Calculated properties

With LC-ωPBE-D3(BJ)/SMD//B3LYP-D4 with no outer waters, we obtain for the aqueous conversion of [Sn(NH2OH)(OH)(H2O)2]⁺ (distorted seesaw, singlet, ligand bound by 1 O on N, protonated at amine N) to [Sn(NH2OH)(OH)(H2O)]⁺ (trigonal pyramidal, singlet, ligand bound by 1 O on N, protonated at amine N) (balanced by liquid water; ligand, in any protonation state: hydroxylamine) (remark: not checked against measurements) a Gibbs energy change under standard-state conditions at 25 °C of -6.2 kJ/mol.
With LC-ωPBE-D3(BJ)/SMD//B3LYP-D4 with no outer waters, we obtain for the aqueous conversion of [In(C3H4N2)3(H2O)3]³⁺ (octahedral, singlet, ligand bound by 3 ring N, protonated at ring N ×3) to [In(C3H4N2)3(H2O)4]³⁺ (pentagonal bipyramidal, singlet, ligand bound by 3 ring N, protonated at ring N ×3) (balanced by liquid water; ligand, in any protonation state: imidazole) (remark: not checked against measurements) a Gibbs energy change under standard-state conditions at 25 °C of 26.7 kJ/mol.
With r2SCAN-D4/SMD//B3LYP-D4 with no outer waters, we obtain for the aqueous conversion of [VCl5(H2O)]⁻ (octahedral, doublet) to [VCl5]⁻ (trigonal bipyramidal, doublet) (atom balance closed with H2O(liq)) (remark: not checked against measurements) a Gibbs energy change under standard-state conditions at 25 °C of 6.1 kJ/mol.
With ωB97M-V/SMD//B3LYP-D4 with no outer waters, we obtain for the aqueous conversion of [Pb(C2H4NO2)(OH)(H2O)] (distorted seesaw, singlet, ligand bound by 1 amine N and 1 carboxyl O) to [Pb(C2H4NO2)(OH)] (trigonal pyramidal, singlet, ligand bound by 1 amine N and 1 carboxyl O) (balanced by liquid water; ligand, in any protonation state: glycinate) (remark: not checked against measurements) a Gibbs energy change under standard-state conditions at 25 °C of -4.3 kJ/mol.
Calculations on the aqueous conversion of [ReO3(C6H5O2)(H2O)] (distorted octahedral, singlet, ligand bound by 1 phenolic O and 1 phenolic OH, protonated at coordinated phenolic O) to [ReO3(C6H5O2)] (trigonal bipyramidal, singlet, ligand bound by 1 phenolic O and 1 phenolic OH, protonated at coordinated phenolic O) (balanced by liquid water; ligand, in any protonation state: catecholate) with ωB97M-V/SMD//B3LYP-D4 with no outer waters (remark: not checked against measurements) yield a Gibbs energy change under standard-state conditions at 25 °C of -7.3 kJ/mol.
With r2SCAN-D4/SMD//B3LYP-D4 with no outer waters, we obtain for the aqueous conversion of [Zn(C5H7O2)2(H2O)2] (octahedral, singlet, ligand bound by 4 carbonyl O) to [Zn(C5H7O2)2] (tetrahedral, singlet, ligand bound by 4 carbonyl O) (balanced by liquid water; ligand, in any protonation state: acetylacetonate) (remark: not checked against measurements) a Gibbs energy change under standard-state conditions at 25 °C of 3.5 kJ/mol.
Calculations on the aqueous conversion of [Zr(C5H7O2)2(H2O)4]²⁺ (square antiprismatic, singlet, ligand bound by 4 carbonyl O) to [Zr(C5H7O2)2(H2O)3]²⁺ (capped trigonal prismatic, singlet, ligand bound by 4 carbonyl O) (balanced by liquid water; ligand, in any protonation state: acetylacetonate) with ωB97M-V/SMD//B3LYP-D4 with no outer waters (remark: not checked against measurements) yield a Gibbs energy change under standard-state conditions at 25 °C of 12.0 kJ/mol.
Calculations on the aqueous conversion of [WF(OH)5]²⁻ (octahedral, triplet) to [WO2F(OH)]²⁻ (square planar, singlet) (balanced by liquid water) with LC-ωPBE-D3(BJ)/SMD//B3LYP-D4 with no outer waters (remark: not checked against measurements) yield a Gibbs energy change under standard-state conditions at 25 °C of 45.4 kJ/mol.
Calculations on the aqueous conversion of [Sr(C5H7O2)(OH)(H2O)5] (distorted dodecahedral, singlet, ligand bound by 2 carbonyl O) to [Sr(C5H7O2)(OH)(H2O)7] (capped square antiprismatic, singlet, ligand bound by 1 carbonyl O) (balanced by liquid water; ligand, in any protonation state: acetylacetonate) with ωB97M-V/SMD//B3LYP-D4 with no outer waters (remark: not checked against measurements) yield a Gibbs energy change under standard-state conditions at 25 °C of 21.2 kJ/mol.
Calculations on the aqueous conversion of [Cu(H2O2)(O2)(H2O)4]⁺ (octahedral, triplet, ligand bound by 1 O and 1 OH, protonated at O and coordinated O) to [Cu(H2O2)(O2)(H2O)3]⁺ (square pyramidal, triplet, ligand bound by 1 O and 1 OH, protonated at O and coordinated O) (balanced by liquid water; ligand, in any protonation state: peroxide) with PBE0-D3(BJ)/SMD//B3LYP-D4 with no outer waters (remark: not checked against measurements; a ligand is largely a radical, so the oxidation state is only formal) yield a Gibbs energy change under standard-state conditions at 25 °C of 2.3 kJ/mol.
Calculations on the aqueous conversion of [Fe(C6H6O7)(H2O)3] (octahedral, quintet, ligand bound by 1 alcohol OH and 2 carboxyl O, protonated at carboxyl O and coordinated alcohol O) to [Fe(C6H6O7)(H2O)4] (octahedral, quintet, ligand bound by 1 alcohol OH and 1 carboxyl O, protonated at carboxyl O and coordinated alcohol O) (balanced by liquid water; ligand, in any protonation state: citrate) with r2SCAN-D4/SMD//B3LYP-D4 with no outer waters (remark: not checked against measurements) yield a Gibbs energy change under standard-state conditions at 25 °C of 14.6 kJ/mol.
With ωB97M-V/SMD//B3LYP-D4 with 12 explicit outer waters and a learned potential's vibrations, we obtain for the aqueous conversion of [Ru(H2PO4)(OH)3(H2O)2] (octahedral, triplet, ligand bound by 1 phosphoryl O, protonated at phosphoryl O ×2) to [Ru(H2PO4)(OH)3(H2O)] (trigonal bipyramidal, singlet, ligand bound by 1 phosphoryl O, protonated at phosphoryl O ×2) (balanced by liquid water; ligand, in any protonation state: phosphate) (remark: not checked against measurements; unsure by about 10 kJ/mol) a Gibbs energy change under standard-state conditions at 25 °C of 11.0 kJ/mol.
Calculations on the aqueous conversion of [La(C6H5O7)(OH)(H2O)5]⁻ (dodecahedral, singlet, ligand bound by 2 carboxyl O, protonated at alcohol O) to [La(C6H5O7)(OH)(H2O)5]⁻ (square antiprismatic, singlet, ligand bound by 2 carboxyl O, protonated at alcohol O) (ligand, in any protonation state: citrate) with ωB97M-V/SMD//B3LYP-D4 with 12 explicit outer waters and a learned potential's vibrations (remark: not checked against measurements; unsure by about 10 kJ/mol) yield a Gibbs energy change under standard-state conditions at 25 °C of 3.0 kJ/mol.
Calculations on the aqueous conversion of [Co(C5H7O2)(OH)(H2O)3]⁺ (octahedral, singlet, ligand bound by 2 carbonyl O) to [Co(C5H7O2)(OH)(H2O)3]⁺ (octahedral, quintet, ligand bound by 2 carbonyl O) (ligand, in any protonation state: acetylacetonate) with PBE0-D3(BJ)/SMD//B3LYP-D4 with no outer waters (remark: not checked against measurements) yield a Gibbs energy change under standard-state conditions at 25 °C of -7.7 kJ/mol.
Calculations on the aqueous conversion of [Sc(C6H4O2)(OH)(H2O)3] (distorted octahedral, singlet, ligand bound by 2 phenolic O) to [Sc(C6H4O2)(OH)(H2O)4] (pentagonal bipyramidal, singlet, ligand bound by 2 phenolic O) (balanced by liquid water; ligand, in any protonation state: catecholate) with LC-ωPBE-D3(BJ)/SMD//B3LYP-D4 with no outer waters (remark: not checked against measurements) yield a Gibbs energy change under standard-state conditions at 25 °C of 20.5 kJ/mol.
Calculations on the aqueous conversion of [Y(H3SiO4)2(H2O)6]⁺ (dodecahedral, singlet, ligand bound by 2 O, protonated at O ×6) to [Y(H3SiO4)2(H2O)5]⁺ (pentagonal bipyramidal, singlet, ligand bound by 2 O, protonated at O ×6) (balanced by liquid water; ligand, in any protonation state: silicate) with ωB97M-V/SMD//B3LYP-D4 with no outer waters (remark: not checked against measurements) yield a Gibbs energy change under standard-state conditions at 25 °C of 2.4 kJ/mol.
Calculations on the aqueous conversion of [Ta(C2H2O3)(OH)4]⁻ (distorted octahedral, singlet, ligand bound by 1 alcohol O and 1 carboxyl O) to [TaO(C2H2O3)(OH)2]⁻ (square pyramidal, singlet, ligand bound by 1 alcohol O and 1 carboxyl O) (balanced by liquid water; ligand, in any protonation state: glycolate) with ωB97M-V/SMD//B3LYP-D4 with no outer waters (remark: not checked against measurements) yield a Gibbs energy change under standard-state conditions at 25 °C of 11.5 kJ/mol.
With LC-ωPBE-D3(BJ)/SMD//B3LYP-D4 with no outer waters, we obtain for the aqueous conversion of [Hf(HPO4)2(OH)(H2O)2]⁻ (pentagonal bipyramidal, singlet, ligand bound by 4 phosphoryl O, protonated at phosphoryl O ×2) to [Hf(HPO4)(H2PO4)(OH)2(H2O)3]⁻ (pentagonal bipyramidal, singlet, ligand bound by 2 phosphoryl O, protonated at phosphoryl O ×3) (balanced by liquid water; ligand, in any protonation state: phosphate) (remark: not checked against measurements) a Gibbs energy change under standard-state conditions at 25 °C of 22.1 kJ/mol.
Calculations on the aqueous conversion of [Hf(C2H3O2)2(H2O)4]²⁺ (dodecahedral, singlet, ligand bound by 4 carboxyl O) to [Hf(C2H3O2)(C2H4O2)(OH)(H2O)5]²⁺ (square antiprismatic, singlet, ligand bound by 2 carboxyl O, protonated at carboxyl O) (balanced by liquid water; ligand, in any protonation state: acetate) with r2SCAN-D4/SMD//B3LYP-D4 with no outer waters (remark: not checked against measurements) yield a Gibbs energy change under standard-state conditions at 25 °C of 18.1 kJ/mol.
With ωB97M-V/SMD//B3LYP-D4 with 12 explicit outer waters and a learned potential's vibrations, we obtain for the aqueous conversion of [Zn(C7H4O3)(H2O)4] (octahedral, singlet, ligand bound by 1 carboxyl O and 1 phenolic O) to [Zn(C7H5O3)(OH)(H2O)3] (trigonal bipyramidal, singlet, ligand bound by 1 carboxyl O, protonated at phenolic O) (balanced by liquid water; ligand, in any protonation state: salicylate) (remark: not checked against measurements; unsure by about 10 kJ/mol; a structure keeps a stray imaginary mode) a Gibbs energy change under standard-state conditions at 25 °C of 0.0 kJ/mol.
With PBE0-D3(BJ)/SMD//B3LYP-D4 with no outer waters, we obtain for the aqueous conversion of [Hg(C2H4NO2)(OH)(H2O)] (distorted seesaw, singlet, ligand bound by 1 amine N and 1 carboxyl O) to [Hg(C2H4NO2)(OH)] (T-shaped, singlet, ligand bound by 1 amine N and 1 carboxyl O) (balanced by liquid water; ligand, in any protonation state: glycinate) (remark: not checked against measurements) a Gibbs energy change under standard-state conditions at 25 °C of -5.6 kJ/mol.
With ωB97M-V/SMD//B3LYP-D4 with no outer waters, we obtain for the aqueous conversion of [CrF3(H2O)2]⁻ (square pyramidal, quintet) to [CrF3(H2O)]⁻ (square planar, quintet) (atom balance closed with H2O(liq)) (remark: not checked against measurements) a Gibbs energy change under standard-state conditions at 25 °C of -4.2 kJ/mol.
Calculations on the aqueous conversion of [Mn(C2HO4)(H2O)4]⁺ (octahedral, sextet, ligand bound by 2 carboxyl O, protonated at carboxyl O) to [Mn(C2HO4)(H2O)5]⁺ (octahedral, sextet, ligand bound by 1 carboxyl O, protonated at carboxyl O) (balanced by liquid water; ligand, in any protonation state: oxalate) with PBE0-D3(BJ)/SMD//B3LYP-D4 with no outer waters (remark: not checked against measurements) yield a Gibbs energy change under standard-state conditions at 25 °C of 3.7 kJ/mol.
With LC-ωPBE-D3(BJ)/SMD//B3LYP-D4 with no outer waters, we obtain for the aqueous conversion of [Ni(C3H4N2)3(H2O)3]²⁺ (octahedral, triplet, ligand bound by 3 ring N, protonated at ring N ×3) to [Ni(C3H4N2)3(H2O)2]²⁺ (square pyramidal, triplet, ligand bound by 3 ring N, protonated at ring N ×3) (balanced by liquid water; ligand, in any protonation state: imidazole) (remark: not checked against measurements) a Gibbs energy change under standard-state conditions at 25 °C of 5.8 kJ/mol.
With r2SCAN-D4/SMD//B3LYP-D4 with no outer waters, we obtain for the aqueous conversion of [Sn(C2H9N2)(OH)(H2O)3]²⁺ (roughly square pyramidal, singlet, ligand bound by 1 amine N, protonated at amine N) to [Sn(C2H9N2)(OH)(H2O)2]²⁺ (seesaw, singlet, ligand bound by 1 amine N, protonated at amine N) (balanced by liquid water; ligand, in any protonation state: ethylenediamine) (remark: not checked against measurements) a Gibbs energy change under standard-state conditions at 25 °C of -6.8 kJ/mol.
Calculations on the aqueous conversion of [Sr(C2H4NO2)(OH)(H2O)6] (distorted dodecahedral, singlet, ligand bound by 1 carboxyl O) to [Sr(C2H4NO2)(OH)(H2O)4] (capped octahedral, singlet, ligand bound by 1 amine N and 1 carboxyl O) (balanced by liquid water; ligand, in any protonation state: glycinate) with LC-ωPBE-D3(BJ)/SMD//B3LYP-D4 with no outer waters (remark: not checked against measurements) yield a Gibbs energy change under standard-state conditions at 25 °C of -10.1 kJ/mol.
With LC-ωPBE-D3(BJ)/SMD//B3LYP-D4 with no outer waters, we obtain for the aqueous conversion of [Co(C5H7O2)2(H2O)2] (octahedral, quartet, ligand bound by 4 carbonyl O) to [Co(C5H7O2)2(H2O)] (trigonal bipyramidal, quartet, ligand bound by 4 carbonyl O) (balanced by liquid water; ligand, in any protonation state: acetylacetonate) (remark: not checked against measurements) a Gibbs energy change under standard-state conditions at 25 °C of 8.7 kJ/mol.
Calculations on the aqueous conversion of [Co(C2H3O2)3(H2O)3]⁻ (octahedral, quartet, ligand bound by 3 carboxyl O) to [Co(C2H3O2)3(H2O)]⁻ (octahedral, quartet, ligand bound by 5 carboxyl O) (balanced by liquid water; ligand, in any protonation state: acetate) with ωB97M-V/SMD//B3LYP-D4 with 12 explicit outer waters and a learned potential's vibrations (remark: not checked against measurements; unsure by about 10 kJ/mol) yield a Gibbs energy change under standard-state conditions at 25 °C of 20.0 kJ/mol.
With r2SCAN-D4/SMD//B3LYP-D4 with no outer waters, we obtain for the aqueous conversion of [Bi(C2H7NO)(OH)(H2O)3]²⁺ (pentagonal pyramidal, singlet, ligand bound by 1 alcohol OH and 1 amine N, protonated at coordinated alcohol O) to [Bi(C2H6NO)(H2O)5]²⁺ (pentagonal bipyramidal, singlet, ligand bound by 1 alcohol O and 1 amine N) (balanced by liquid water; ligand, in any protonation state: ethanolamine) (remark: not checked against measurements) a Gibbs energy change under standard-state conditions at 25 °C of 6.1 kJ/mol.
Calculations on the aqueous conversion of [Ti(C4H5O6)(OH)2(H2O)2]⁺ (distorted octahedral, singlet, ligand bound by 1 alcohol O and 1 alcohol OH, protonated at carboxyl O ×2 and coordinated alcohol O) to [Ti(C4H5O6)(OH)2(H2O)3]⁺ (octahedral, singlet, ligand bound by 1 carboxyl O, protonated at alcohol O ×2 and carboxyl O) (balanced by liquid water; ligand, in any protonation state: L-tartrate) with r2SCAN-D4/SMD//B3LYP-D4 with no outer waters (remark: not checked against measurements) yield a Gibbs energy change under standard-state conditions at 25 °C of 9.7 kJ/mol.
With LC-ωPBE-D3(BJ)/SMD//B3LYP-D4 with no outer waters, we obtain for the aqueous conversion of [Ge(HPO4)(H2PO4)(OH)3(H2O)]²⁻ (octahedral, singlet, ligand bound by 2 phosphoryl O, protonated at phosphoryl O ×3) to [Ge(HPO4)2(OH)2]²⁻ (tetrahedral, singlet, ligand bound by 2 phosphoryl O, protonated at phosphoryl O ×2) (balanced by liquid water; ligand, in any protonation state: phosphate) (remark: not checked against measurements) a Gibbs energy change under standard-state conditions at 25 °C of -24.9 kJ/mol.
With LC-ωPBE-D3(BJ)/SMD//B3LYP-D4 with no outer waters, we obtain for the aqueous conversion of [Ga(CH2N5)(CH3N5)(OH)2(H2O)] (trigonal bipyramidal, singlet, ligand bound by 2 ring N, protonated at ring N) to [Ga(CH2N5)(CH3N5)(OH)2] (tetrahedral, singlet, ligand bound by 2 ring N, protonated at ring N) (balanced by liquid water; ligand, in any protonation state: 5-aminotetrazolate) (remark: not checked against measurements) a Gibbs energy change under standard-state conditions at 25 °C of -15.4 kJ/mol.